According to DFT (r2SCAN), an O atom (bonded to 2 In and 1 Zn; 2.66 Å from the defect) at interstitial H (charge -1; as H on metal; nearest metals Zn at 1.6 Å, Zn at 1.7 Å, Ga at 2.7 Å, In at 2.9 Å and In at 3.3 Å) in amorphous InGaZnO4 (cooled at 3 K/ps) (remark: not checked against measurements; a learned potential made the glass; usually not the lowest form at this charge; without the cell's charged background, about 0.2 eV higher per unit of positive charge; with the core hole its sign may differ) has an initial-state O 1s core-level shift (CLS) from the mean O binding energy in the defect-free film of -0.87 eV and an initial-state O 1s core-level shift (CLS) from the same atom's binding energy in the pristine structure of -0.40 eV.